compound	symmetry	system	method	remark	result
ZrTa2	#194	Ti incorporated on the Ta sublattice (6-fold site), 1 out of 24	r²SCAN+D3(BJ)	-	density of states within about 0.4 eV of the Fermi level 1.475 states/eV per atom
Ba2Cu4SnSb3	P-4m2	neutral Ba vacancy, 30-atom cell	r²SCAN	-	density of states within about 0.4 eV of the Fermi level 0.389 states/eV per atom
SnGe2	#119	Al incorporated on the Ge sublattice (next to 4 Sn), 1 out of 20	HSE	-	density of states within about 0.4 eV of the Fermi level 0.139 states/eV per atom
In6NPSb4	#25	neutral In vacancy (next to 2 N), 24-atom host supercell	r²SCAN+SOC	-	density of states within about 0.4 eV of the Fermi level 0.271 states/eV per atom
Pd6AgBi	#123	-	r²SCAN+rVV10	-	density of states within about 0.4 eV of the Fermi level 0.702 states/eV per atom
VSb3Rh12	#229	-	r²SCAN	-	density of states within about 0.4 eV of the Fermi level 0.610 states/eV per atom; energy of mixing from VRh3 and SbRh3 in the Pm-3m structure 1.886 meV/atom
Zr4TiCrN6	#156	O incorporated on the N sublattice (site 3 of 6), 1 out of 24	GGA-PBEsol	-	density of states within about 0.4 eV of the Fermi level 0.321 states/eV per atom; spin polarisation near the Fermi level -10.65 %; net spin moment of the cell 7.76 μB; largest spin moment on one atom 1.877 μB
Ta2CrRu	#225	neutral Ru vacancy, 32-atom host supercell	GGA-PBEsol	-	density of states within about 0.4 eV of the Fermi level 0.525 states/eV per atom
Ta5NbAs3P3	#156	-	GGA-PBEsol	-	density of states within about 0.4 eV of the Fermi level 0.209 states/eV per atom
A15 W3Si	-	neutral W vacancy, 32-atom host supercell	r²SCAN	-	density of states within about 0.4 eV of the Fermi level 0.422 states/eV per atom
TiSn3S6Te2	#156	-	r²SCAN+D3(BJ)-ATM	doubtful	density of states within about 0.4 eV of the Fermi level 0.258 states/eV per atom
LaYP2	#166	-	r²SCAN	-	density of states within about 0.4 eV of the Fermi level 0.083 states/eV per atom
Al4Zr2C5	R-3m	Au substituting for Zr, 1 in 8	HSE	-	density of states within about 0.4 eV of the Fermi level 0.151 states/eV per atom
V2PtNi8	#12	-	vdW-DF3-opt2	-	density of states within about 0.4 eV of the Fermi level 1.149 states/eV per atom
Y2Pt4ZnGa3	#21	-	GGA-PBEsol	-	density of states within about 0.4 eV of the Fermi level 0.475 states/eV per atom
AuIn2	#225	W incorporated on the Au sublattice, 1 out of 8	r²SCAN+SOC	-	density of states within about 0.4 eV of the Fermi level 0.367 states/eV per atom